## B1 calcium polonide
r2SCAN+rVV10 results
V/N: 34.4 Å³ per atom

## Li2AcInS4 (I-42m)
r2SCAN results
S 3p electron count per atom (filled states): 4.9
centroid of the occupied S 3p PDOS (E_VBM = 0): -1.78 eV

## Na2PuS3 (C2/m)
r2SCAN results
onset of opposite-spin states below the top of the valence band: 0.85 eV
fully spin-polarised energy range at the bottom of the conduction band: 1.33 eV

## Pt9NiFe2 (#123)
r2SCAN results
d_NN(Fe–Pt): 2.70 Å
d_NN(Ni–Pt): 2.74 Å
Pt–Pt nearest-neighbor distance: 2.74 Å

## TaGe (#198)
r2SCAN results
remark: metallic, and in good metals electrons carry most of the heat
electronic contribution to the thermal conductivity at 300 K (Wiedemann–Franz law): 36 W/(m·K)
Pugh's ductility index (B/G): 1.90
longitudinal speed of sound: 5.03 km/s
v_t: 2.80 km/s
average acoustic velocity: 3.11 km/s
Debye characteristic temperature: 363 K
minimum lattice thermal conductivity: 0.91 W/(m·K)

## SnAu2BaSeS3 (#1)
HSE06 results
theoretical energy gap: 1.47 eV

## C10H9ClO3 (P-1)
r2SCAN+rVV10 results
stiffness matrix element C45: -1.1 GPa
stiffness matrix element C46: -0.5 GPa
stiffness matrix element C56: -2.5 GPa

## Nb4Cr3Ru (Pmmm)
r2SCAN results
reflectivity at 450 nm: 60 %
reflectivity at 550 nm: 61 %
reflectivity at 633 nm: 58 %
reflectivity at 650 nm: 58 %

## AlMnTeO6 (#15)
r2SCAN+U results
Te 5p electron count per atom (filled states): 1.2
centroid of the occupied Te 5p PDOS (E_VBM = 0): -5.93 eV
O 2p electron count per atom (filled states): 5.1
centroid of the occupied O 2p PDOS (E_VBM = 0): -3.18 eV

## RuRhSr2O8 (#1)
r2SCAN results
Pugh's ductility index (B/G): 2.04
longitudinal speed of sound: 4.61 km/s
v_t: 2.51 km/s
average acoustic velocity: 2.80 km/s
Debye characteristic temperature: 342 K
minimum lattice thermal conductivity: 0.90 W/(m·K)

## BaAg2Al2 (P4/nmm)
r2SCAN results
mean Bader charge on barium atoms: 1.24 e
mean Bader charge on silver atoms: -1.33 e
mean Bader charge on aluminum atoms: 0.71 e

## CaScF5 (Immm)
r2SCAN results
ΔE_hull: 56 meV/atom
cohesive energy E_c: 5.70 eV per atom
ρ: 2.68 g/cm^3

## SnZr4C2Te (#187)
r2SCAN results
ε_2^inter(0.5 eV): 33
ε_2^inter(0.75 eV): 42
ε_2^inter(1 eV): 32
ε_2^inter(1.25 eV): 23
ε_2^inter(1.5 eV): 20
ε_2^inter(2 eV): 13

## Nb4CP2 (#189)
r2SCAN results
V_zz at the C nucleus: 0.38 ×10²¹ V/m²
C quadrupolar asymmetry parameter η_Q: 0.83

## PdZnCsF5 (#74)
r2SCAN results
hole effective mass along a: 0.47 m_e
effective mass of holes in the c direction: 7.8 m_e
effective mass of holes in the b direction: 12 m_e

## Nb9O25P (#5)
r2SCAN shifted to the HSE06 gap results
refractive index extrapolated to infinite wavelength: 2.15
electronic contribution to the dielectric constant: 4.61
refractive index at 589 nm: 2.22
birefringence Δn at long wavelengths: 0.033
birefringence at 589 nm: 0.035
ν_d: 22

## In2Ag5O6 (#162)
r2SCAN results
bulk modulus: 126 GPa

## SnCaSr (#62)
r2SCAN results
theoretical minimum direct band gap: 0.60 eV
theoretical electronic band gap E_g with SOC included: 0.56 eV

## IrInSe3 (#148)
r2SCAN shifted to the HSE06 gap results
refractive index extrapolated to infinite wavelength: 3.70
electronic contribution to the dielectric constant: 13.7
refractive index at 589 nm: 4.72
birefringence Δn at long wavelengths: 0.022
birefringence at 589 nm: 0.004
direct optical absorption onset E_onset at 1 μm⁻¹: 1.32 eV

## AlNi2Ba2 (#15)
r2SCAN results
mean Bader charge on barium atoms: 1.05 e
mean Bader charge on nickel atoms: -1.43 e
mean Bader charge on aluminum atoms: 0.75 e

## Zn2Pt9Mn (#123)
r2SCAN results
average Bader volume per Mn atom: 9.5 Å3
average Bader volume per Pt atom: 16.5 Å3
average Bader volume per Zn atom: 9.7 Å3

## SnGaPd (#62)
r2SCAN results
Pd-4d N(E_F) per eV per Pd atom: 0.16
Ga-4s N(E_F) per eV per Ga atom: 0.052
Ga-4p N(E_F) per eV per Ga atom: 0.29
Sn-5s N(E_F) per eV per Sn atom: 0.044
Sn-5p N(E_F) per eV per Sn atom: 0.43

## La2GeTe (#59)
r2SCAN+rVV10 results
ρλ figure of merit along the worst transport axis: 383 ×10⁻¹⁶ Ω m²

## MnFr2Te2 (#72)
r2SCAN+rVV10 shifted to the HSE06 gap results
refractive index extrapolated to infinite wavelength: 2.19
electronic contribution to the dielectric constant: 4.78
refractive index at 589 nm: 2.36
birefringence Δn at long wavelengths: 0.121
birefringence at 589 nm: 0.173
ν_d: 8.1